formula; symmetry; method; result
rhombohedral CaCr2HfO6; R3, no. 146; HSE06; "theoretical lowest direct bandgap 4.66 eV; theoretical E_gap with SO coupling 4.58 eV"
monoclinic MnCl3; C2/c, no. 15; HSE06; theoretical lowest direct bandgap 2.22 eV
monoclinic C6H5FN2O; P21/c, no. 14; HSE06; "theoretical lowest direct bandgap 3.73 eV; theoretical E_gap with SO coupling 3.73 eV"
rhombohedral Ba2Co9O14; R-3, no. 148; HSE06; theoretical lowest direct bandgap 3.23 eV
NH4Li(NH3)4PNH2S3·NH3; P-1; HSE06; "theoretical lowest direct bandgap 4.53 eV; theoretical E_gap with SO coupling 4.48 eV"
NaGaH3BP2O10; C2/c; HSE06; "theoretical lowest direct bandgap 7.32 eV; theoretical E_gap with SO coupling 7.31 eV"
Sr2MnNpO6; P21/c; r2SCAN+U; "theoretical lowest direct bandgap 1.45 eV; theoretical E_gap with SO coupling 1.30 eV"
rhombohedral Ta2Ru3Sn2; R3m, no. 160; GW (G0W0 from r2SCAN); "theoretical lowest direct bandgap 1.25 eV; VBM quasiparticle weight Z 0.77; renormalisation factor Z at the conduction-band minimum 0.77; theoretical E_gap with SO coupling 0.56 eV; theoretical minimum direct band gap with spin-orbit coupling 1.16 eV"